DFT results

Calculations on the second transition state in the aqueous oxidation of the Si-Sb bond of SiH2(OH)-SbH2 (a cluster model of antimony-doped silicon) by peracetic acid (3 further explicit waters, etchant at 1 mol/L, multistep oxidation; at this point: H transfer) with B3LYP-D4/C-PCM yield a Si-Sb distance (bond to the leaving group) of 2.649 Å and a magnitude of the imaginary frequency of 584 cm-1. With B3LYP-D4/C-PCM, we obtain for the second intermediate in the aqueous oxidation of the Si-Sb bond of SiH2(OH)-SbH2 (a cluster model of antimony-doped silicon) by peracetic acid (3 further explicit waters, etchant at 1 mol/L, multistep oxidation; at this point: with the bond whole after the oxidant has split) a Si-Sb distance (bond to the leaving group) of 2.689 Å. Calculations on the second transition state in the aqueous cleavage of the Si-Sb bond of SiH2(OH)-SbH2 (a cluster model of antimony-doped silicon) by OH⁻ (3 further explicit waters, etchant at 1 mol/L, associative path; at this point: Si-Sb breaks) with B3LYP-D4/C-PCM yield a Si-Sb distance (bond to the leaving group) of 3.159 Å and a magnitude of the imaginary frequency of 42 cm-1. Calculations on the intermediate in the aqueous cleavage of the Si-Sb bond of SiH2(OH)-SbH2 (a cluster model of antimony-doped silicon) by water (3 further explicit waters, in pure water, direct path with no adduct; at this point: with the bond broken and a new group on the center) with B3LYP-D4/C-PCM yield a Si-Sb distance (bond to the leaving group) of 4.393 Å.